DFT results

Calculations on SmNiGe (samarium nickel germanide) (Pnma, No. 62) with r²SCAN yield a CIE 1976 lightness of 71, an a* value of 2, a CIE b* of 1 and a CIELAB chroma C* of 2.
Calculations on the Y-Co-Al compound YCoAl5 (P4/mmm, No. 123) with r²SCAN yield a CIE 1976 lightness of 75, an a* value of 1, a CIE b* of -5 and a CIELAB chroma C* of 5.
Calculations on Sr2Rh2As (strontium rhodium arsenide) (C2/c, No. 15) with r²SCAN yield a CIE 1976 lightness of 76, an a* value of 2, a CIE b* of 8 and a CIELAB chroma C* of 8.
With r2SCAN+rVV10, we obtain for Na2AgSnCl6 (sodium silver tin chloride) (R3, No. 146) a CIE 1976 lightness of 30, an a* value of 7, a CIE b* of -16 and a CIELAB chroma C* of 17.
With r²SCAN, we obtain for the Sc-Ni-Rh-Cu compound ScNiRhCu (Pmmm, No. 47) a CIE 1976 lightness of 82, an a* value of -3, a CIE b* of -1 and a CIELAB chroma C* of 3.
With r²SCAN, we obtain for La2Rh3IrGa4 (P-4m2) a CIE 1976 lightness of 79, an a* value of -3, a CIE b* of 1 and a CIELAB chroma C* of 3.
With r²SCAN, we obtain for the Ba-Zn-Al compound BaZnAl2 (R-3m, No. 166) a CIE 1976 lightness of 78, an a* value of -2, a CIE b* of 3 and a CIELAB chroma C* of 4.
With r²SCAN, we obtain for the Y-Ni-Sn compound YNi4Sn2 (I4/mcm, No. 140) a CIE 1976 lightness of 74, an a* value of 1, a CIE b* of 3 and a CIELAB chroma C* of 4.
Calculations on LiBeB14 (Imma) with r²SCAN yield a CIE 1976 lightness of 46, an a* value of 3, a CIE b* of -11 and a CIELAB chroma C* of 12.
Calculations on Y6Ir5Ag (Immm) with r²SCAN yield a CIE 1976 lightness of 75, an a* value of 7, a CIE b* of 14 and a CIELAB chroma C* of 16.
With r²SCAN, we obtain for the Ta-Nb-Ru compound TaNb3Ru2 (Cmmm, No. 65) a CIE 1976 lightness of 85, an a* value of -1, a CIE b* of 4 and a CIELAB chroma C* of 4.
With r²SCAN, we obtain for the Sr-Mg-Al compound SrMg4Al (Pmma, No. 51) a CIE 1976 lightness of 89, an a* value of -1, a CIE b* of -2 and a CIELAB chroma C* of 2.